Q: What does r²SCAN give for NiZrAs2 (space group P4/nmm)?
A: The ε1 at 633 nm is -2.9 and the ε″(633 nm) is 24.

Task: estimate the r²SCAN result for PtBa (space group Cmcm).
Answer: ε1 at 633 nm 5.8 and ε″(633 nm) 13

Q: What does r²SCAN give for AlZr2Mg (space group P4/mmm)?
A: The ε1 at 633 nm is -0.82 and the ε″(633 nm) is 17.

Task: estimate the r²SCAN result for Zn3La2Ba (space group P4/mmm).
Answer: ε1 at 633 nm -5.9 and ε″(633 nm) 19

Task: estimate the r²SCAN result for MgY2La (space group P4/mmm).
Answer: ε1 at 633 nm -0.03 and ε″(633 nm) 20

Task: estimate the r²SCAN result for RhNbSb (space group F-43m).
Answer: ε1 at 633 nm 18 and ε″(633 nm) 5.6

Q: What does r2SCAN+rVV10 give for SrLaBi (space group I4/mmm)?
A: The ε1 at 633 nm is 8.6 and the ε″(633 nm) is 8.5.

Q: What does r²SCAN give for TaGeAs (space group P4/nmm)?
A: The ε1 at 633 nm is 19 and the ε″(633 nm) is 17.

Q: What does r²SCAN give for CaLa2Zn8 (space group Immm)?
A: The ε1 at 633 nm is -7.7 and the ε″(633 nm) is 18.

Q: What does r²SCAN give for GaFe3 (space group I4/mmm)?
A: The ε1 at 633 nm is -2.6 and the ε″(633 nm) is 18.

Q: What does r²SCAN give for Zn5Rh6As (space group Immm)?
A: The ε1 at 633 nm is 3.0 and the ε″(633 nm) is 19.

Task: estimate the r²SCAN result for Ir4RhW5 (space group P4/mmm).
Answer: ε1 at 633 nm 5.1 and ε″(633 nm) 33

Q: What does r²SCAN give for AuCuSc2C (space group P4/mmm)?
A: The ε1 at 633 nm is 0.97 and the ε″(633 nm) is 14.

Task: estimate the r²SCAN result for In3Au4Ba2Ge (space group P-4m2).
Answer: ε1 at 633 nm -12 and ε″(633 nm) 16

Q: What does r²SCAN give for Sn2GaIn2Mg (space group Ibam)?
A: The ε1 at 633 nm is -26 and the ε″(633 nm) is 32.

Task: estimate the r²SCAN result for GaPdMgSr (space group R3m).
Answer: ε1 at 633 nm -7.3 and ε″(633 nm) 10

Q: What does r²SCAN give for TiSe (space group Pnma)?
A: The ε1 at 633 nm is 2.9 and the ε″(633 nm) is 16.

Task: estimate the r²SCAN result for Ir3NiCa2Si4 (space group P-4m2).
Answer: ε1 at 633 nm -11 and ε″(633 nm) 13

Task: estimate the r²SCAN result for Y6SbP3S2 (space group C2/m).
Answer: ε1 at 633 nm 5.6 and ε″(633 nm) 4.4

Q: What does r²SCAN give for CoCrN2 (space group I-42d)?
A: The ε1 at 633 nm is 6.3 and the ε″(633 nm) is 13.

Q: What does r²SCAN give for BiRh3Mg3 (space group R-3m)?
A: The ε1 at 633 nm is -4.0 and the ε″(633 nm) is 21.

Q: What does r²SCAN give for ZnRhLa4 (space group F-43m)?
A: The ε1 at 633 nm is -13 and the ε″(633 nm) is 21.

Q: What does r²SCAN give for Sc4NiZnGa2 (space group R-3m)?
A: The ε1 at 633 nm is 5.7 and the ε″(633 nm) is 18.

Q: What does r²SCAN give for RhWNb6 (space group Pm-3)?
A: The ε1 at 633 nm is -8.0 and the ε″(633 nm) is 36.